Compound	Symmetry	Functional	Result
silver chromium diselenide (AgCrSe₂)	R3m	r2SCAN meta-GGA	hole mass in the heaviest direction 1.22 mₑ; holes' distance to the next band at their edge 0.00 eV; electrons' least distance to the next band, among the states near their edge 0.81 eV; holes' least distance to the next band, among the states near their edge 0.00 eV
alpha-Hg₃S₂Cl₂	-	r²SCAN+rVV10	hole mass in the heaviest direction 2.38 mₑ; holes' distance to the next band at their edge 0.08 eV; electrons' least distance to the next band, among the states near their edge 0.78 eV; holes' least distance to the next band, among the states near their edge 0.00 eV; mean mass of the heavier carrier 2.38 mₑ